First-principles data

| formula | symmetry | case | theory | remark | surface energy γ [J m-2] |
|---|---|---|---|---|---|
| TaCo2Ni | R-3m | (0001) surface, 18.5 Å film | HSE06 | doubtful: it includes the strain energy of another functional's geometry | 0.48 |
| orthorhombic CaRuGa2 | No. 62 | (100) facet, t_film = 11.0 Å | r²SCAN+SOC | - | 1.35 |
| orthorhombic Y3Pt | No. 62 | (100) facet, t_film = 3.5 Å | MACE-MPA-0 (machine-learned potential) | - | 1.07 |
| rhombohedral In4AlN2As3 | No. 160 | (11-20) facet, t_film = 3.9 Å | BLYP | doubtful: it includes the strain energy of another functional's geometry | 0.20 |
| tetragonal WCr2 | No. 139 | (001) facet, t_film = 13.2 Å | SCAN+rVV10 | doubtful: it includes the strain energy of another functional's geometry | 3.14 |
| tetragonal Ta4GaB | No. 124 | (101) facet, t_film = 9.6 Å | HSE06 | doubtful: it includes the strain energy of another functional's geometry | 3.15 |
| triclinic Ni8SnAs2 | No. 2 | (001) facet, t_film = 12.0 Å | HSE12s | doubtful: it includes the strain energy of another functional's geometry | 1.67 |
| hexagonal Sc3AgAl3Ge2 | No. 189 | (10-10) facet, t_film = 11.7 Å | r²SCAN+D3(BJ) | - | 1.44 |
| orthorhombic Rb2PdF3Br | No. 38 | (110) facet, t_film = 7.2 Å | r²SCAN+rVV10 | doubtful: it includes the strain energy of another functional's geometry | 0.33 |
| trigonal MgBe2P2 | No. 164 | (11-20) facet, t_film = 9.1 Å | PBEsol | - | 1.02 |
| tetragonal AgCuHgSiS4 | No. 82 | (100) facet, t_film = 8.3 Å | r²SCAN+D3(BJ)-ATM | - | 0.77 |
| trigonal Mg2YAs2 | No. 164 | (10-11) facet, t_film = 13.1 Å | PBEsol | - | 0.68 |
| rhombohedral Au3Sb2 | No. 166 | (11-20) facet, t_film = 7.9 Å | vdW-DF3-opt1 | doubtful: it includes the strain energy of another functional's geometry | 0.86 |
| orthorhombic ScHf2NiCu2Al3 | No. 38 | (010) facet, t_film = 16.7 Å | r²SCAN+rVV10 | doubtful: it includes the strain energy of another functional's geometry | 2.48 |
| orthorhombic FeNi2 | No. 63 | (001) facet, t_film = 3.5 Å | HSE06 | doubtful: it includes the strain energy of another functional's geometry | 2.02 |
| FePd2Cu | I4/mmm | (100) surface, 3.9 Å film | PBEsol | - | 2.02 |
| monoclinic Sr2CoReO6 | No. 14 | (010) facet, t_film = 5.5 Å | r2SCAN | not the ground state | 1.01 |
| monoclinic Cr2ZrS4 | No. 12 | (001) facet, t_film = 16.2 Å | HSE06 | doubtful: it includes the strain energy of another functional's geometry | 0.27 |
| orthorhombic IrBiS | No. 29 | (100) facet, t_film = 6.1 Å | HISS+SOC | doubtful: it includes the strain energy of another functional's geometry | 0.98 |
| hexagonal HfPtGe | No. 189 | (10-10) facet, t_film = 17.4 Å | HSE06 | doubtful: it includes the strain energy of another functional's geometry | 2.29 |
| monoclinic Pd8AuIn2 | No. 12 | (110) facet, t_film = 7.7 Å | vdW-DF-cx | doubtful: it includes the strain energy of another functional's geometry | 1.92 |
| orthorhombic AuCu2Zn | No. 25 | (110) facet, t_film = 10.8 Å | rVV10 | doubtful: it includes the strain energy of another functional's geometry | 1.07 |
| rhombohedral Pd3S2 | No. 155 | (10-11) facet, t_film = 8.7 Å | MACE-MPA-0 (machine-learned potential) | - | 0.33 |
| orthorhombic CuBiSF2 | No. 63 | (110) facet, t_film = 3.7 Å | PBEsol | - | 0.21 |
| orthorhombic CoPt2 | No. 63 | (001) facet, t_film = 7.6 Å | optPBE-vdW | doubtful: it includes the strain energy of another functional's geometry | 2.14 |
| monoclinic IrIn | No. 12 | (010) facet, t_film = 8.9 Å | HSE06 | doubtful: it includes the strain energy of another functional's geometry | 1.36 |
| tetragonal Ca5Zn4Ga | No. 123 | (110) facet, t_film = 10.2 Å | N12 | doubtful: it includes the strain energy of another functional's geometry | 0.77 |
| V4Ni2P3 | Amm2 | (010) surface, 20.9 Å film | PBEsol | - | 2.39 |
| rhombohedral ScPt3Ga3 | No. 148 | (0001) facet, t_film = 11.7 Å | r2SCAN | - | 1.29 |
| hexagonal LaHfAu2Ga2 | No. 187 | (11-20) facet, t_film = 8.9 Å | HSE06 | doubtful: it includes the strain energy of another functional's geometry | 1.47 |
| Pt2Al | Pnma | (100) surface, 8.1 Å film | mBEEF | doubtful: it includes the strain energy of another functional's geometry | 1.97 |
| tetragonal WCo2Al | No. 123 | (110) facet, t_film = 3.8 Å | HSE06 | doubtful: it includes the strain energy of another functional's geometry | 3.07 |